formula, space group, theory, theoretical widest DOS gap near the Fermi level E_F [eV], theoretical E_LUMO − E_HOMO [eV]
Bi3PS3, P2_1/m, HSE06 hybrid DFT, 1.069, 1.069